When the (100) face of In₃PAsSb (No. 44) (8.7 Å film) is calculated with PET-OMat-S (machine-learned potential), the γ_surf is 0.41 J m⁻².

We ran DFT (LDA) on the (100) surface of Ga3Al2As3Sb2 (I-4m2) (6.3 Å film) (remark: doubtful: it includes the strain energy of another functional's geometry) and found that its γ_surf is 0.79 J m⁻².

When Sn₄S₃Se (No. 6) is calculated with rev-vdW-DF2, the heat of formation is -0.56 eV atom⁻¹.

When a neutral V_Pb center in Pb₂SnSe₃ (No. 164) (24-atom cell, from the pure elements) is calculated with DFT (LDA) (remark: doubtful: it includes the strain energy of another functional's geometry), the defect formation energy is 1.63 eV.

We ran DFT-PBE on Sc3CuS3Te2 (P-62m) (remark: doubtful) and found that its static dielectric constant ε0 is 10.2.

We ran PET-OMAD-S+D3(BJ) (machine-learned potential) on the (001) surface of Sc2GaN3 (I4/mmm) (6.6 Å film) and found that its γ_surf is 1.72 J m⁻².

When a neutral Bi_Ga center (site 2 of 2) in Ga₂AlBi₃ (No. 156) (24-atom cell) is calculated with DFT-PBEsol, the DOS within ~0.4 eV of EF is 0.187 states/eV per atom.

When In₄Ga₂P₃As₃ (No. 8) is calculated with DFT-PBEsol, the heat of formation is -0.22 eV atom⁻¹.